DFT results

Q: What does GGA-PBE give for Ga<sub>2</sub>AlInSb<sub>4</sub> in Pm (remark: doubtful: it includes the strain energy of another functional's geometry)?
A: The energy of mixing from GaAlSb2 and GaInSb2 in the R3m structure is 3.777 meV/atom.